Simulation summary

compound; symmetry; functional; result; observed
RhBaAs; P6₃/mmc, #194; r2SCAN+rVV10; "density 6.98 g/cm³; energy above competing phases 138 meV/atom; cohesive energy 4.59 eV/atom; states at Fermi level 1.05 per eV per atom"; -
Co₂WB₄; Immm, #71; r2SCAN meta-GGA; "density 10.07 g/cm³; cohesive energy 6.31 eV/atom; states at Fermi level 0.22 per eV per atom"; -
orthorhombic bismuth orthoniobate; -; r2SCAN meta-GGA; "density 7.24 g/cm³; energy above competing phases -38 meV/atom; cohesive energy 5.65 eV/atom"; BiNbO4 (phase not stated): density 7.297 g/cm³ (from XRD lattice parameters)
Bi₈AlNi₈Pr₇; F-43m, #216; HSE06 hybrid DFT; "density 9.19 g/cm³; energy above competing phases 86 meV/atom"; -